DFT results

1. OH-terminated α-cristobalite SiO2(101) bearing 4.9 single Si–OH groups per square nanometer, C atom (in C8H19MoN2O; bonded to 3 H and C; one of 6 alike) of the adsorbed product of the step O-Mo(NtBu)2(NMe2)* + H2O → O-Mo(NtBu)2(OH)* + HNMe2 (earlier: Mo(NtBu)2(NMe2)2 binds at O-H and loses NMe2 as HNMe2), surface coverage 0.61 nm⁻²: r²SCAN on r²SCAN+rVV10 geometries (remark: the product may have lower forms) Bader charge of C (ground state) -0.03 e, Bader charge of C (with the core hole, counting its charge) -1.11 e, adsorbate's gain of Bader electrons with the core hole (which overstates the charge transfer) 0.08, range of the initial-state C 1s shifts over the like atoms (highest less lowest) 0.32 eV